DFT results

| Formula | System | Method | Remark | Upper bound on log10(k∞/s⁻¹) at 200 °C | Upper bound on log10(k∞/s⁻¹) at 300 °C | Upper bound on log10(k∞/s⁻¹) at 400 °C |
|---|---|---|---|---|---|---|
| the gas-phase reaction SiMe3(NEtMe) → SiMe3 + NEtMe | - | a collision-limit estimate on PBE0-D3(BJ) | not checked against measurements | -21.2 | -14.0 | -9.1 |
| gas-phase reaction BMe2(OiPr) → BMe2 + OiPr | - | a collision-limit estimate on PBE0-D3(BJ) | not checked against measurements | -40.9 | -30.3 | -22.8 |
| the gas-phase reaction IrCp(cod) → Ir(cod) + Cp | cod: 1,5-cyclooctadiene | a collision-limit estimate on PBE0-D3(BJ) | not checked against measurements | -30.9 | -21.9 | -15.6 |
| gas-phase reaction Cr(CO)5(SMe2) → Cr(CO)4(SMe2) + CO | - | a collision-limit estimate on CCSD(T)//PBE0-D3(BJ) | not checked against measurements; the program warned about an electronic state | 1.3 | 4.3 | 6.4 |
| gas-phase reaction CuCp(CNMe) → CuCp + CNMe | CNMe: methyl isocyanide | a collision-limit estimate on CCSD(T)//PBE0-D3(BJ) | not checked against measurements | -8.4 | -3.9 | -0.8 |
| gas-phase reaction Pt(EtCp)2 → Pt(EtCp) + EtCp | - | a collision-limit estimate on PBE0-D3(BJ) | not checked against measurements | -13.9 | -7.7 | -3.3 |
| the gas-phase reaction CoBr3 → CoBr2 + Br | - | a collision-limit estimate on PBE0-D3(BJ) | not checked against measurements | 0.4 | 3.0 | 4.9 |
| the gas-phase reaction Ni(CO)3(SMe2) → Ni(CO)3 + Me2S | - | a collision-limit estimate on ωB97M-V//PBE0-D3(BJ) | not checked against measurements | 10.2 | 11.6 | 12.6 |
| gas-phase reaction Si(NEt2)(OMe)3 → Si(OMe)3 + NEt2 | - | a collision-limit estimate on ωB97M(2)//PBE0-D3(BJ) | not checked against measurements | -27.0 | -18.7 | -12.9 |
| gas-phase reaction SiCl2(OH)2 → SiCl(OH)2 + Cl | - | a collision-limit estimate on r²SCAN-D4//PBE0-D3(BJ) | not checked against measurements | -34.1 | -25.1 | -18.8 |
| gas-phase reaction Te(iBu)2 → Te(iBu) + iBu | - | a collision-limit estimate on ωB97M-V//PBE0-D3(BJ) | not checked against measurements | -3.6 | 0.6 | 3.6 |
| gas-phase reaction YCp2(NH2) → YCp2 + NH2 | - | a collision-limit estimate on PBE0-D3(BJ) | not checked against measurements | -26.3 | -18.5 | -13.0 |
| gas-phase reaction SnCl3(OiPr) → SnCl3 + OiPr | - | a collision-limit estimate on PBE0-D3(BJ) | not checked against measurements | -12.5 | -6.9 | -3.0 |
| gas-phase reaction VCl3(OH) → VCl3 + OH | - | a collision-limit estimate on r²SCAN-D4//PBE0-D3(BJ) | not checked against measurements | -24.2 | -17.0 | -11.9 |
| gas-phase reaction B(OMe)3 → B(OMe)2 + OMe | - | a collision-limit estimate on ωB97M(2)//PBE0-D3(BJ) | not checked against measurements | -42.6 | -31.7 | -24.1 |
| gas-phase reaction Ge(mmp)2 → Ge(mmp) + mmp | mmp: 1-methoxy-2-methyl-2-propoxo | a collision-limit estimate on PBE0-D3(BJ) | not checked against measurements | -20.2 | -12.9 | -7.7 |
| the gas-phase reaction ScI2 → ScI + I | - | a collision-limit estimate on PBE0-D3(BJ) | not checked against measurements; a ground state's spin is unsure | -25.0 | -18.0 | -13.1 |
| gas-phase reaction Ru(C6H6)(chd) → Ru(chd) + C6H6 | chd: 1,3-cyclohexadiene | a collision-limit estimate on ωB97M(2)//PBE0-D3(BJ) | not checked against measurements; far from the other functionals | -20.2 | -13.4 | -8.6 |
| gas-phase reaction SeHF → SeH + F | - | a collision-limit estimate on PBE0-D3(BJ) | not checked against measurements | -19.0 | -12.9 | -8.6 |
| gas-phase reaction HfCl3(SMe) → HfCl3 + SMe | - | a collision-limit estimate on r²SCAN-D4//PBE0-D3(BJ) | not checked against measurements | -22.0 | -15.0 | -10.1 |
| the gas-phase reaction InBr3(AsH3) → InBr3 + AsH3 | - | a collision-limit estimate on ωB97M(2)//PBE0-D3(BJ) | not checked against measurements | 11.1 | 12.1 | 12.9 |
| gas-phase reaction Ti(NHMe)(NMe2)3 → Ti(NMe2)3 + NHMe | - | a collision-limit estimate on r²SCAN-D4//PBE0-D3(BJ) | not checked against measurements | -19.2 | -12.5 | -7.9 |
| gas-phase reaction TiCl3(NHiPr) → TiCl3 + NHiPr | - | a collision-limit estimate on ωB97M-V//PBE0-D3(BJ) | not checked against measurements; unsure, as CCSD(T) disagrees | -13.8 | -7.9 | -3.8 |
| the gas-phase reaction SiH2Et2 → SiHEt2 + H | - | a collision-limit estimate on PBE0-D3(BJ) | not checked against measurements | -23.7 | -16.6 | -11.5 |